## LiAlSeS (space group Pmm2)
HSE06 results
calculated minimum vertical gap between the valence and conduction bands: 3.40 eV

## Ba2SeO5 (space group Fmm2)
r²SCAN results
bulk modulus B: 40 GPa

## anti-Ruddlesden-Popper Sr4P2O
r2SCAN+rVV10 results
calculated band gap: 1.5 eV

## KCuSe2 (space group Pmmm), (012)-oriented surface
r2SCAN+rVV10 results
surface energy: 0.4 J/m2

## antiperovskite Sr3BiN
r²SCAN results
shear modulus: 40 GPa
modulus of elasticity in tension: 94 GPa

## B27 FeB, (210)-oriented surface
r²SCAN results
vacuum work function: 5.0 eV
experiment: FeB (Pnma): work function 3.6 eV

## Th2NbB6C3 (space group P6/mmm), (0001)-oriented surface
PBEsol results
vacuum work function: 3.0 eV

## TiVB2 (space group Amm2)
r²SCAN results
net spin moment: 0.0 μB/atom

## La4Ru (space group I41/amd)
the RPA on a reaction (on r2SCAN's orbitals) results
RPA reaction energy for releasing solid La: 0.08 eV per La atom

## Mg2GaPN4 (space group Pmn21)
r2SCAN+rVV10 results
shear modulus: 89 GPa
modulus of elasticity in tension: 229 GPa

## HgBeSe2 (space group I-42d)
r2SCAN+rVV10 results
shear modulus: 29 GPa
modulus of elasticity in tension: 76 GPa

## pyrochlore Sc2Si2O7
r²SCAN results
crystal density: 4.28 g/cc
energy above the convex hull of competing phases: 68 meV/atom
atomization energy per atom: 6.76 eV atom⁻¹
experiment: density 4.28 g/cm³ (pyrochlore)

## TaMnIr2 (space group P4/mmm), (111)-oriented surface
r²SCAN results
surface energy: 2.2 J/m2

## Cd2Pb2As3P (space group C2), (31-1)-oriented surface
r2SCAN+rVV10 results
surface energy: 0.5 J/m2

## Ni5O8 (space group R-3m)
HSE06 results
E_f: -1.0 eV atom⁻¹

## Pb5ZrTi4O15 (space group Cmm2), (150)-oriented surface
r2SCAN+rVV10 results
ionisation energy: 5.7 eV